Calculated properties

trigonal CaBe2As2 (space group P-3m1), (11-20)-oriented surface, film 5.8 angstroms in thickness
functional: WC
calculated bandgap: 1.1 eV